amorphous In-Zn oxide (In:Zn = 2:1), O atom (bonded to 3 In and 1 Zn; 3.04 Å from the defect) at interstitial H (charge -1; as H on metal; nearest metals Zn at 1.7 Å, In at 2.0 Å, Zn at 2.5 Å, In at 3.1 Å and In at 3.3 Å) / DFT (r2SCAN) (remark: such values missed their lab check; a learned potential made the glass; usually not the lowest form at this charge; includes a lasting rearrangement of the glass) / quadrupole coupling C_Q of ¹⁷O: 1.64 MHz / field-gradient asymmetry η: 0.12
hydroxylated m-HfO2(-111) (2.3 terminal OH nm⁻², 2.3 bridging OH nm⁻²), reaction O-H* + GeI4 → O-GeI3* + HI (first ligand exchange), simulation box cross-sectional area: 1.31 nm2 / r²SCAN+rVV10 / change in the cell's outward dipole (after the step, with any gaseous product gone, from the surface before the step): 0.03 e Å
Si dangling bond with three C back bonds near the interface of SiO2 on 4H-SiC{0001} polar faces, 0.8 Å into the 4H-SiC from interface 1, the Si face, (0001), of 4H-SiC against SiO2, total charge 0, reaction: Si• + H2S → Si-SH + H / RPBE (remark: one path at one site in one model; more than one step, with one saddle converged; not checked against measurements) / forward barrier: 1.72 eV
bare TiN(100), ordered monolayer of the sulfonic acid C18H38O3S (R-SO3H → RSO3* + ½ H2, R = octadecyl), 3.74 molecules per nm², 1 per cell / r²SCAN+rVV10 on rev-vdW-DF2 geometries (remark: not checked against measurements) / reaction energy per molecule (from the uncoated surface and the gas, negative if favourable): -4.38 eV / work function of the uncoated surface: 2.80 eV
Si2N2O, recoiling Si atom, sinoite structure, axes c < b < a, bonded to 3 N and 1 O, 200-atom cell at 0 K, kicked along [0.15 0.22 -1], 48° from pointing at a bonded neighbour, on a line that passes 0.8 Å from the N atom 3.1 Å ahead, one trajectory after a recoil of 61.6 eV / r²SCAN molecular dynamics / potential energy over the perfect crystal's (at 3.29 fs): 6.73 eV / potential energy over the perfect crystal's (at 4.98 fs): 11.04 eV / potential energy over the perfect crystal's (at 7.36 fs): 15.74 eV / potential energy over the perfect crystal's (at 11.28 fs): 31.65 eV / potential energy over the perfect crystal's (at 16.14 fs): 28.51 eV / potential energy over the perfect crystal's (at 24.57 fs): 26.54 eV
second intermediate in the aqueous cleavage of the Si-Si bond of Si(OH)3-SiH2F (a cluster model of silicon) by HF, 3 further explicit waters, etchant at 1 mol/L, associative path; at this point: with the bond broken and a new group on the center / B3LYP-D4/C-PCM / Si-Si distance (bond to the leaving group): 4.225 Å / Si-F distance (new bond): 1.612 Å / angle between the new bond and the bond to the leaving group: 139 degrees
[Cu(C4H5NO4)(H2O)2](aq) + e⁻ ⇌ [Cu(C4H5NO4)(H2O)]⁻(aq) + H2O, ligand, in any protonation state: L-aspartate / ωB97M-V/C-PCM//B3LYP-D4 with no outer waters and a literature proton hydration energy (remark: the same calculation in ωB97M-V/SMD missed its lab check) / standard reduction potential vs SHE: 0.10 V
4H-SiC in No. 186, Mg(Si)–F(C) pair, 4H polytype, charge 0, spin 1/2, on the hexagonal site of C and the quasi-cubic site of Si, about C1 symmetry, nucleus: Mg with 1 F at 2.06 Å and 3 C at 2.06 to 2.07 Å, part of the defect, 3.26 Å from the atom with the most spin / r²SCAN on HSE06 geometries (remark: this charge is never the stable one; the isotropic part lacks core polarization) / isotropic ²⁵Mg hyperfine coupling a: -0.82 MHz / axial ²⁵Mg hyperfine coupling b (A∥ = a + 2b): -0.56 MHz
cassiterite (SnO2), N(O)–F(O) pair, q = 0, C2v / RPBE at r²SCAN's lattice / mean distance from N to 3 Sn neighbours (for the defect's N): 2.005 Å / bond length F-Sn (the shortest at the defect): 2.123 Å
reaction Cu(CH3N(CH3)CH2C(CH3)O)(dmap)* → Cu(dmap)* + CH3N(CH3)CH2C(CH3)O* on Al/Cu-terminated η2-CuAl(001) (axes b < c < a), dmap: 1-dimethylamino-2-propoxide / r²SCAN+rVV10//rev-vdW-DF2 (remark: this method puts whole depositions too far uphill) / reaction energy (each species adsorbed separately): -1.03 eV
amorphous Ga-Zn oxide (Ga:Zn = 2:1), Zn atom (bonded to 4 O; to 3 O without the defect; 3.12 Å from the defect) at interstitial H (charge -1; as a hydroxyl; nearest metals Ga at 2.4 Å, Zn at 2.6 Å, Zn at 2.7 Å, Zn at 3.1 Å and Ga at 3.2 Å) / HSE06 on r²SCAN geometries (remark: such values missed their lab check; a learned potential made the glass; metals trap two of the electrons; the sign means little, as η is near 1) / quadrupole coupling C_Q of ⁶⁷Zn: 24.9 MHz
hexagonal MoTe2, Ga(Mo) / r²SCAN+rVV10 with HSE06 band edges (remark: a charge may not be stable; this method missed its lab check on levels) / zero phonon line (hole capture at charge -1): 0.64 eV / relaxation energy (hole capture at charge -1): 0.10 eV / mean phonon energy (hole capture at charge -1): 13 meV / lower bound on the Huang Rhys factor (hole capture at charge -1): 7.8 / classical barrier to nonradiative capture (hole capture at charge -1): 0.73 eV / emission width at 300 K (hole capture at charge -1): 0.17 eV
clean diamond(100)-(2×1) surface with symmetric dimers, C atom (bonded to 3 H and C; C-C 1.51 Å) of intact adsorbed acetylacetone (enol), coverage 0.99 × 10¹⁴ cm⁻² / PBEsol ΔSCF on r²SCAN+rVV10 geometries (remark: at best metastable, as a reacted form is lower) / core-level C 1s binding energy (from the vacuum level of the adsorbate-free surface, calibrated to one measured line): 289.71 eV / core-level C 1s binding-energy shift (relative to the substrate's own line): -1.35 eV
amorphous oxide of In and Ga in the atomic ratio 1:2, O atom (bonded to 3 Ga; 3.89 Å from the defect) at an O vacancy with one H 3.6 Å away (charge -1; as H on metal; the missing O was bonded to 1 In and 2 Ga; the metals nearest to the vacant site are In at 1.5 Å, Ga at 1.7 Å, In at 2.5 Å, Ga at 3.0 Å and Ga at 3.3 Å) / LAK on r²SCAN geometries (remark: such values missed their lab check; a learned potential made the glass; metals trap two of the electrons, and in HSE06 such forms are almost never as stable as charge +1) / quadrupole coupling C_Q of ¹⁷O: 5.56 MHz
β-Si3N4(0001) with 6.0 NH2 and 6.0 NH per nm², band of the N-H stretch of hydrogen-bonded NH bonded to Mo and Si (one mode per cell) at the reacting site after the step N-H* + Mo(NtBu)2(NMe2)2 → N-Mo(NtBu)2(NMe2)* + HNMe2, 1.5 nm² cell / DFT-PBEsol (remark: such values missed their lab check in r2SCAN+rVV10; the product may have lower forms) / harmonic wavenumber: 3142 cm-1
bond-breaking step HCHO* → HCO* + hydrogen adatom on molybdenum (110) with a preadsorbed CO density of 12.5 nm⁻², slab area 1.12 × 10⁻¹⁴ cm² per cell / rev-vdW-DF2 (remark: this method missed its lab check on clean surfaces' barriers; the barrier may be too high, as the path starts above the reactants' lowest state; any barrier to entering the layer is left out) / energy of the transition state relative to the gas-phase reactant: -0.43 eV